Compound	Space group	System	Functional	Remark	Specific surface energy [J/m^2]	experiment
rutile TiO2	P42/mnm	(100) surface, 11.5 Å film	PBE	doubtful: it includes the strain energy of another functional's geometry	0.64	TiO2 (rutile, P42/mnm): mean surface energy = 2.2 J/m² (calorimetry)
zinc-blende GaBi (110) surface	-	film thickness 11.2 Å	MACE-MPA-0 (machine-learned potential)	-	0.30	-